First-principles data

At the vdW-DF-cx level, the (001) surface of orthorhombic CrHfP in Pnma (14.9 Å thick film) shows a calculated electronic band gap of 0.00 eV.